Calculated properties

crystal  space group  case  method  remark  result
CuAl2  I4/mcm  Br migration by the interstitial mechanism, at the highest saddle for diffusion along [001], Br next to 5 Al, host Al displaced off the lattice sites  DFT (r2SCAN)  rough, from a coarse k-mesh  V_rel 34.1 Å³
monoclinic InGaZnO₄  P2/m  W_In–Va_Ga complex, cation-ordered structure, lowest-energy configuration for each charge state  hybrid DFT (HSE06)  not checked against measurements  relaxation volume for q = +1, EF at the VBM 4.0 Å³; relaxation volume in charge state +1 with the Fermi level at the conduction band minimum 7.7 Å³
Ta  Im-3m  interstitial H, in the lowest form on its migration path  DFT (r2SCAN)  the same calculation in PBEsol missed its lab check  V_rel 2.8 Å³
3C-SiC  F-43m  O_C–O_C complex, energetically preferred configuration in each charge state  DFT (r2SCAN)  the pair may not be bound; not checked against measurements  relaxation volume for q = +4, EF at the VBM -0.1 Å³; relaxation volume in charge state +4 with the Fermi level at the conduction band minimum -1.9 Å³; lower bound over defect orientations of the formation energy change per unit tensile biaxial strain in the (001) plane, charge +4, Fermi level at VBM -14 meV/%; largest (most positive) strain derivative of the formation energy among defect orientations, (001) biaxial tension, charge state +4, Fermi level at the valence band maximum 11 meV/%; lowest slope of formation energy vs. tensile strain among defect orientations, uniaxial stress along [110], charge +4, Fermi level at the valence band maximum -31 meV/%; max. dE_f/dε over orientations (uniaxial stress ∥ [110], tensile ε > 0, q = +4, EF = E_VBM) 16 meV/%
w-AlN  -  Mg_Al–Va_N complex, energetically preferred configuration in each charge state  DFT (r2SCAN)  not checked against measurements  relaxation volume for q = +1, EF at the VBM 6.8 Å³; relaxation volume in charge state +1 with the Fermi level at the conduction band minimum 13.5 Å³; slope of defect formation energy vs. (001) biaxial tensile strain, charge state +1, Fermi level at VBM -61 meV/%; lowest slope of formation energy vs. tensile strain among defect orientations, uniaxial stress along [100], charge +1, Fermi level at the valence band maximum -28 meV/%; max. dE_f/dε over orientations (uniaxial stress ∥ [100], tensile ε > 0, q = +1, EF = E_VBM) -19 meV/%
zincblende InP  F-43m  point defect Va_P, energetically preferred configuration in each charge state  hybrid DFT (HSE06)  -  relaxation volume for q = +1, EF at the VBM -7.4 Å³; relaxation volume in charge state +1 with the Fermi level at the conduction band minimum 6.8 Å³; lower bound over defect orientations of the formation energy change per unit tensile biaxial strain in the (001) plane, charge +1, Fermi level at VBM 14 meV/%; largest (most positive) strain derivative of the formation energy among defect orientations, (001) biaxial tension, charge state +1, Fermi level at the valence band maximum 61 meV/%; lowest slope of formation energy vs. tensile strain among defect orientations, uniaxial stress along [110], charge +1, Fermi level at the valence band maximum -9 meV/%; max. dE_f/dε over orientations (uniaxial stress ∥ [110], tensile ε > 0, q = +1, EF = E_VBM) 68 meV/%
cubic TiC  -  point defect Fe_Ti  RPBE  not checked against measurements  V_rel -3.6 Å³; m_loc (solute) 1.9 μ_B; ΔM_tot (defective minus pristine cell) 2.2 μ_B; biaxial strain coefficient of the formation energy, (001) plane, tensile strain positive 80 meV/%; strain coefficient of the formation energy for uniaxial stress along [100], tension positive 32 meV/%
zincblende Si₀.₅Ge₀.₅  -  point defect Hf_Si, ordered alloy, lowest-energy configuration for each charge state  DFT (r2SCAN)  not checked against measurements  relaxation volume in charge state 0 15.1 Å³; slope of the defect formation energy versus biaxial strain in the (001) plane (tensile positive) for charge state 0 -103 meV/%; formation energy change per unit tensile strain under [110] uniaxial stress, defect charge 0 -50 meV/%
c-Si  -  Al_Si–Sn_Si complex, energetically preferred configuration in each charge state  DD-r²SCAN  the pair may not be bound  relaxation volume for q = -1, EF at the VBM 16.4 Å³; relaxation volume in charge state -1 with the Fermi level at the conduction band minimum 19.2 Å³; slope of defect formation energy vs. (001) biaxial tensile strain, charge state -1, Fermi level at VBM -129 meV/%; lowest slope of formation energy vs. tensile strain among defect orientations, uniaxial stress along [110], charge -1, Fermi level at the valence band maximum -63 meV/%; max. dE_f/dε over orientations (uniaxial stress ∥ [110], tensile ε > 0, q = -1, EF = E_VBM) -58 meV/%
orthorhombic TiSi₂  Fddd  oxygen displaced off-center from the silicon lattice site, cell axes in order of increasing length a, b, c  DFT (r2SCAN)  -  defect relaxation volume (192-site supercell) 3.5 Å³; separation between the defect atom and its nearest Si neighbour 1.74 Å; displacement of the O defect atom from its site center 1.30 Å; Bader charge on the O point-defect atom -1.50 e
V2N  P-31m  interstitial H, most stable site, H next to 6 V and 2 N  DFT (r2SCAN)  rough, from a coarse k-mesh  V_rel 0.9 Å³
alpha-quartz SiO₂  -  point defect Zn_Si, energetically preferred configuration in each charge state  HSEsol  not checked against measurements  relaxation volume for q = -1, EF at the VBM 11.2 Å³; relaxation volume in charge state -1 with the Fermi level at the conduction band minimum -5.5 Å³
zincblende ZnS  F-43m  Va_S–Hᵢ complex, energetically preferred configuration in each charge state  hybrid DFT (HSE06)  the pair may not be bound; not checked against measurements  relaxation volume for q = +3, EF at the VBM 38.0 Å³; relaxation volume in charge state +3 with the Fermi level at the conduction band minimum 68.3 Å³; lower bound over defect orientations of the formation energy change per unit tensile biaxial strain in the (001) plane, charge +3, Fermi level at VBM -154 meV/%; largest (most positive) strain derivative of the formation energy among defect orientations, (001) biaxial tension, charge state +3, Fermi level at the valence band maximum -131 meV/%; lowest slope of formation energy vs. tensile strain among defect orientations, uniaxial stress along [110], charge +3, Fermi level at the valence band maximum -84 meV/%; max. dE_f/dε over orientations (uniaxial stress ∥ [110], tensile ε > 0, q = +3, EF = E_VBM) -61 meV/%
orthorhombic TiSi  Pnma  point defect Cᵢ, lowest-energy site, C coordinated by 2 Si and 4 Ti  DFT (r2SCAN)  rough, from a coarse k-mesh  V_rel 5.4 Å³
β-Si₃N₄  -  Mg_Si–O_N complex, energetically preferred configuration in each charge state  hybrid DFT (HSE06)  not checked against measurements  relaxation volume for q = +1, EF at the VBM 8.5 Å³; relaxation volume in charge state +1 with the Fermi level at the conduction band minimum 10.7 Å³
cubic ScAl  Pm-3m  point defect Sc_Al  DFT (r2SCAN)  -  defect relaxation volume (108-site supercell) 13.0 Å³; net atomic charge of antisite Sc from Bader analysis 1.08 e
diamond-cubic Ge  Fd-3m  point defect Fᵢ, in the lowest-energy configuration along its migration path  hybrid DFT (HSE06)  the same calculation in r2SCAN missed its lab check  relaxation volume for q = -1, EF at the VBM 6.2 Å³; relaxation volume in charge state -1 with the Fermi level at the conduction band minimum -2.0 Å³
alpha-quartz GeO₂  -  point defect Va_Ge, energetically preferred configuration in each charge state  DD-r²SCAN  depends on the cell's size; not checked against measurements  relaxation volume in charge state 0 -5.3 Å³; slope of the defect formation energy versus biaxial strain in the (001) plane (tensile positive) for charge state 0 -100 meV/%; minimum ∂E_form/∂ε over orientations, uniaxial tension along [100] with lateral relaxation, charge state 0 -79 meV/%; strain derivative of the defect formation energy for uniaxial stress along [100] (tensile strain positive), charge state 0, maximum over defect orientations 18 meV/%
ZnTe  F-43m  interstitial H, in its lowest form at each charge  DFT (r2SCAN)  not checked against measurements  relaxation volume for q = -1, EF at the VBM 4.7 Å³; relaxation volume in charge state -1 with the Fermi level at the conduction band minimum -11.5 Å³; lower bound over defect orientations of the formation energy change per unit tensile biaxial strain in the (001) plane, charge -1, Fermi level at VBM -17 meV/%; largest (most positive) strain derivative of the formation energy among defect orientations, (001) biaxial tension, charge state -1, Fermi level at the valence band maximum -6 meV/%; lowest slope of formation energy vs. tensile strain among defect orientations, uniaxial stress along [110], charge -1, Fermi level at the valence band maximum -11 meV/%; max. dE_f/dε over orientations (uniaxial stress ∥ [110], tensile ε > 0, q = -1, EF = E_VBM) 5 meV/%
cubic Al₃Sc  Pm-3m  point defect Sc_Al  DFT (r2SCAN)  -  defect relaxation volume (216-site supercell) 12.1 Å³; separation between the defect atom and its nearest Al neighbour 2.91 Å; Bader charge on the Sc point-defect atom 1.22 e
zincblende BN  -  point defect C_N, energetically preferred configuration in each charge state  DD-r²SCAN  not checked against measurements  relaxation volume for q = +1, EF at the VBM 3.4 Å³; relaxation volume in charge state +1 with the Fermi level at the conduction band minimum 4.0 Å³; slope of defect formation energy vs. (001) biaxial tensile strain, charge state +1, Fermi level at VBM -136 meV/%; formation energy change per unit tensile strain under [110] uniaxial stress, q = +1, EF at the valence band maximum -69 meV/%
wurtzite GaN  P6₃mc  point defect Pd_Ga, energetically preferred configuration in each charge state  DFT (r2SCAN)  not checked against measurements  relaxation volume for q = +1, EF at the VBM 5.1 Å³; relaxation volume in charge state +1 with the Fermi level at the conduction band minimum 10.9 Å³; slope of defect formation energy vs. (001) biaxial tensile strain, charge state +1, Fermi level at VBM -187 meV/%; formation energy change per unit tensile strain under [100] uniaxial stress, q = +1, EF at the valence band maximum -63 meV/%
Mo  Im-3m  Ta on Mo's site  DFT (r2SCAN)  the same calculation in PBEsol missed its lab check  V_rel 2.0 Å³; biaxial strain coefficient of the formation energy, (110) plane, tensile strain positive -38 meV/%; strain coefficient of the formation energy for uniaxial stress along [100], tension positive -18 meV/%
anatase (TiO₂)  -  point defect Naᵢ, in the lowest-energy configuration along its migration path  hybrid DFT (HSE06)  not checked against measurements  relaxation volume for q = +1, EF at the VBM 7.2 Å³; relaxation volume in charge state +1 with the Fermi level at the conduction band minimum 6.9 Å³